Computed values

C_B(-1,-2) C_B(0,0) C_N(-1,-2) C_N(0,-1) defect in hBN by ΔSCF with r2SCAN → triplet energy relative to the ground state 2.82 eV